DFT results

## an antiparallel bilayer of HfSe2 sliding from AbC AcB to AbC BaC stacking, at +2% biaxial strain, sites lettered from the bottom, anions in capitals
DFT-LDA results
remark: the same calculation in r2SCAN+rVV10 missed its lab check
shear domain wall width (Frenkel-Kontorova model): 4.49 nm